Simulation summary

When a (010) slab of O5Ta2 in Pmmn (19.5 Å thick film) is calculated with HSE06@PBE, the electron affinity is 4.04 eV. When O5Ta2 (phase not stated) is measured, the electron affinity is 3.2 eV.
When the (001) surface of cubic TiS2 in Fd-3m (12.0 Å film) is calculated with LDA, the calculated band gap is 0.00 eV. Experiment gives bulk TiS2 (1T, P-3m1) a band gap of 0.17 eV.
When a (100) slab of alpha-NbPd3 (5.8 Å thick film) is calculated with PET-MAD-S 1.6 (machine-learned potential), the surface energy is 2.22 J/m2.
We ran GGA-PBE on a (11-20) slab of AlAs4Ga3 in P3m1 (10.1 Å thick film) and found that its surface energy is 0.52 J/m2.
We ran r²SCAN on a freestanding sheet of Bi6S5Sb2Se7 (remark: doubtful) and found that its electron affinity is 5.01 eV.
When a (100) slab of stishovite (O2Si) (8.4 Å thick film) is calculated with PBEsol+D3(BJ), the electron affinity is 3.95 eV. In the lab, O2Si (amorphous) shows an electron affinity of 0.9 eV (300 K, approximate).
We ran LDA on a neutral H interstitial defect in Ge2Sc2Te5 in P-3m1 (supercell size: 36 atoms, reference: pure elements) (remark: doubtful: it includes the strain energy of another functional's geometry) and found that its formation energy is 2.17 eV.
We ran HSE06@PBE on a (010) slab of AlGaS3 in Cc (9.6 Å thick film) and found that its electron affinity is 3.98 eV.